Simulation summary

Au13Cu3 in Amm2, orthorhombic, neutral Au vacancy (site 5 of 7), 32-atom supercell, Au-rich conditions by PET-MAD-S 1.6 (machine-learned potential) -> formation enthalpy 0.7 eV
Sc5Pt4Sn in P4/mmm, tetragonal, Zr replacing Sc (site 3 of 3), 1-in-20 replacement by OFR2 (remark: doubtful: it includes the strain energy of another functional's geometry) -> energy of substitution 0.5 eV
Zr2GaC(11-20) surface in R3m, rhombohedral, film 9.9 angstroms in thickness by hybrid DFT (HSE06) -> work function Φ 2.7 eV
MgCN2(11-20) surface in P6_3/mmc, hexagonal, film 6.5 angstroms in thickness by hybrid DFT (HSE06) -> E_surf 0.7 J/m^2
ordered W0.5Mo0.5Al(110) surface in P4mm, tetragonal, film 11.4 angstroms in thickness by hybrid DFT (HSE06) -> work function Φ 4.6 eV
HfZr12Al3 in P4/mmm, neutral Al vacancy (site 2 of 2), 32-atom cell, from the pure elements by r2SCAN+D3(BJ)-ATM -> formation enthalpy 3.8 eV
AgGaS2(100) surface in Pmn2_1, orthorhombic, film 7.8 angstroms in thickness by v2-sregTM -> calculated band gap 1.7 eV; vs experiment: bulk AgGaS2 (I-42d): band gap = 2.6 eV
TiTa4NbC6 in P3m1 by hybrid DFT (HSE06) -> D(E) averaged from about 0.4 eV below to about 0.4 eV above EF 0.273 states/eV per atom
NbIr in Pmma, Zr substituting for Nb (site 1 of 2), 1 in 12 by DFT (r2SCAN) -> lattice parameter a 13.77 Å, lattice parameter b 2.875 Å, unit cell dimension c 4.853 Å, ⟨dNN⟩ (dopant site, 12-fold coordination) 2.860 Å, lattice volume change on a per-atom basis 0.902 %
MgHf2O5 in Cmc2_1, orthorhombic, neutral interstitial H, 32-site supercell, all Δμ = 0 relative to the elemental phases by SevenNet-0 (machine-learned potential) -> formation enthalpy 1.3 eV
LaPtAs(110) surface in I4_1md, tetragonal, film 4.5 angstroms in thickness by WC -> calculated band gap 0.0 eV
FeB-type TiSi(110) surface, film 4.7 angstroms in thickness by hybrid DFT (HSE06) -> D(E) averaged from about 0.2 eV below to about 0.2 eV above EF 0.519 states/eV per atom
Fe3Se4 in R-3, rhombohedral by DFT (r2SCAN) -> D(E) averaged from about 0.4 eV below to about 0.4 eV above EF 0.594 states/eV per atom, electron spin polarization in an energy window around EF -13.84 %, maximum site-projected spin moment 1.974 μB; vs experiment: Fe3Se4 (monoclinic, pseudo NiAs type, C2/m): ordered moment = 2.89 μB (powder, for Fe, 4.2 K, Fe(1) site, 2(c), neutron diffraction)
In2Au2Sn in P-3m1 by rev-vdW-DF2 -> D(E) averaged from about 0.2 eV below to about 0.2 eV above EF 0.385 states/eV per atom
Ca5InSi2 in Fmmm, orthorhombic, neutral interstitial N, cell size N_atoms = 32 by DFT (r2SCAN) -> D(E) averaged from about 0.4 eV below to about 0.4 eV above EF 0.522 states/eV per atom
VRh3(0001) surface in P6_3/mmc, hexagonal, film 12.8 angstroms in thickness by DFT (LDA) -> D(E) averaged from about 0.2 eV below to about 0.2 eV above EF 1.058 states/eV per atom